Compound & Space group & System & Theory & Remark & Result & measured \\
\hline
BaYCuSe$_3$ & Cmcm, no. 63 & (1 3 0) slab & DFT (r2SCAN) & - & E$_{vac}$ − E$_{VBM}$ 4.13 eV & - \\
Sr$_5$La$_5$CuNi$_4$O$_{20}$ & P1, no. 1 & - & DFT (r2SCAN) & the magnetic order is undecided & total magnetic moment per atom 0.06 μ_B/atom & - \\
trirutile ZnTa$_2$O$_6$ & - & - & hybrid DFT (HSE06) & - & calculated E$_g$ (direct) 4.51 eV & ZnTa2O6 (Pbcn): band gap = 4.36 eV \\
ScInF6 & R-3 & (11-20) surface & DFT (r2SCAN) & - & γ$_{surf}$ 0.84 J m-2 & - \\
PbSnTe2 & P4/mmm & (210) surface & DFT (r2SCAN) & - & γ$_{surf}$ 0.23 J m-2 & - \\
antiperovskite Ti3TlN(100) surface & - & - & DFT (r2SCAN) & - & r2SCAN E$_{ads}$(H$_2$O, molecular) -0.73 eV & - \\
PbGe$_2$O$_6$ & P4$_2$/mnm, no. 136 & ion: O, by: vacancy, directions: 1 & a search for hops corrected in HSE06 (with a learned potential, which alone relaxed some or all structures) & here with no correction for the supercell's size & HSE06 migration energy for vacancy-mediated O diffusion along the most favorable pathway 0.84 eV & - \\
YMnAl & Imma, no. 74 & (0 3 1) slab & DFT (r2SCAN) & - & work function 3.49 eV & - \\
ThTl$_3$ & Pm$\bar{3}$m, no. 221 & - & DFT (r2SCAN) & - & total magnetic moment per atom 0.00 μ_B/atom & - \\
Ca2ZrO4 & Pbam & - & r²SCAN+U ΔSCF, scaled to measurement & - & estimated E$_{abs}$ (Ce³⁺, lowest 4f→5d) 2.87 eV & - \\
monoclinic As2Se3 & P21/c & - & r²SCAN+D4 & - & ρ$_{calc}$ 4.83 g/cc; energy relative to competing phases -32 meV atom⁻¹ & density = 4.85 g/cm³ (monoclinic, single crystal, 293 K) \\
PuMgRhIn3 & Pmma & - & DFT (r2SCAN) & - & ρ$_{calc}$ 8.95 g/cc; energy relative to competing phases -20 meV atom⁻¹; cohesive energy (E$_{coh}$) 3.44 eV/atom; DOS(E$_F$) 0.53 per eV per atom & - \\